Simulation summary

We ran DFT (PBEsol) on Au3Cu (I4/mmm) and found that its enthalpy of formation is -0.02 eV/atom. Experimentally, Au3Cu (phase not stated) has a formation enthalpy of -16.1 kJ/mol, or -0.0417 eV/atom (298 K).
We ran DFT (PBEsol) on RbSbV2O6 (I-42m) (remark: doubtful) and found that its enthalpy of formation is -1.94 eV/atom.
When Ru2PtGa3 (P4/mmm) is calculated with SevenNet-0 (machine-learned potential), the elastic stiffness coefficient c44 is 36.46 GPa, the Voigt-Reuss-Hill Poisson ratio ν_VRH is 0.414, the polycrystalline P-wave velocity is 4.359 km/s, the transverse acoustic velocity v_T in polycrystalline form is 1.673 km/s and the elastic-constant Debye temperature T_D is 231.7 K.
We ran PET-OMat-S (machine-learned potential) on ordered Ga0.8Al0.2As0.2Sb0.8 (Imm2) and found that its G_Hill is 29.89 GPa, its Young's modulus E in the Hill approximation is 74.03 GPa, its Voigt-Reuss-Hill Poisson ratio ν_VRH is 0.238, its Vickers hardness (empirical model) is 4.514 GPa, its polycrystalline P-wave velocity is 4.169 km/s and its transverse acoustic velocity v_T in polycrystalline form is 2.444 km/s.
When Si5Ge4Sn (Imm2) (at 4 GPa) is calculated with evGW0@r²SCAN, the calculated E_g^dir is 0.519 eV.
We ran M06-SX on CdBe4S3Te2 (Imm2) and found that its calculated E_g^dir is 2.203 eV.
When Sc2Au2Ag3 (C2/m) is calculated with PET-MAD-S 1.6 (machine-learned potential), the enthalpy of formation is -0.45 eV/atom.
When dimolybdenum phosphide (I4/mcm) is calculated with HSE06 hybrid DFT, the volume per atom is 13.7 Å³/atom.
We ran CHGNet 0.3.0 (machine-learned potential) on InAl5As3P3 (P3m1) (at 1.5 GPa) and found that its volume per atom is 22.4 Å³/atom.
We ran r2SCAN meta-GGA on Zr4NbCN4 (R3m) (+3.6% biaxial strain in the (0001) plane) and found that its unit-cell parameter a is 3.359 angstrom, its length of lattice vector c is 38.48 angstrom, its ρ_calc is 6.965 g/cc, its average nearest-neighbor distance is 2.311 angstrom, its min. Zr–1NN distance is 2.294 angstrom and its distance from zirconium to the furthest atom in its first coordination sphere is 2.370 angstrom.
We ran HSE06 hybrid DFT on Ba4Bi2S (I4/mmm) (under 3 GPa) and found that its unit-cell parameter a is 5.658 angstrom, its length of lattice vector c is 17.91 angstrom, its ρ_calc is 5.787 g/cc, its average nearest-neighbor distance is 3.091 angstrom, its min. Bi–1NN distance is 3.396 angstrom and its distance from bismuth to the furthest atom in its first coordination sphere is 4.080 angstrom.
We ran HSE06 hybrid DFT on BaMoH6 (R-3m) and found that its net spin moment is 0.31 μB per atom.